According to PBE0@PBE, MoOS (F-43m) (shear strain of +3.6% between the [001] and [110] directions) has a calculated band gap of 2.64 eV. According to DFT-PBEsol, α-Sn (Fd-3m) has a density of states within about 0.2 eV of the Fermi level of 0.068 states/eV per atom, a shear modulus (Hill average) of 21.77 GPa, a Young's modulus (Hill average) of 55.75 GPa, an elastic constant C11 of 62.76 GPa, an elastic constant C12 of 32.12 GPa and an elastic constant C44 of 27.54 GPa. Experimentally, it has a C11 of 69.1 GPa (α (diamond cubic)), a C12 of 29.3 GPa (gray tin) and a C44 of 36.2 GPa (semiconducting form). Experimentally, Sn (I41/amd) has a shear modulus of 21 GPa (polycrystal, rolled). Experimentally, Sn (β, I41/amd) has a Young's modulus of 50 GPa. At the MACE-MPA-0 (machine-learned potential) level, Na₃Ag₃P₂ (Pmmm) shows a formation energy of -0.02 eV/atom. At the r²SCAN+rVV10 level, MoO₃ (Cmcm) shows an energy relative to the Pnma structure of 23.28 meV/atom. According to DFT-PBEsol, wurtzite AlAs has a bulk modulus of 72 GPa. When AlAs (zincblende, F-43m) is measured, the bulk modulus is 74 GPa. At the MACE-MPA-0+D3(BJ) (machine-learned potential) level, δ-GaSe ((0001) biaxial strain, ε = +1.5%) shows an energy relative to the unstrained cell of 3.616 meV/atom and a mean in-plane stress, positive in tension of 1.516 GPa. At the LAK level, HfTi3O8 (C222) (-3% biaxial strain in the (100) plane) shows a calculated band gap of 2.74 eV. At the DFT (r2SCAN) level, Ti₈Si₅Ge₃ (C2/m) shows a calculated band gap of 0.00 eV.